Calculations on Ca2GeO10SiSn2 in C2 with PBEsol yield an E<sub>mix</sub> (ref. CaSnSiO<sub>5</sub> and CaSnGeO<sub>5</sub>, both C2/c) of 2.145 meV atom⁻¹.